First-principles data

PbSbAsO6 (P312); SevenNet-l3i5 (machine-learned potential); formation energy per atom -1.3 eV per atom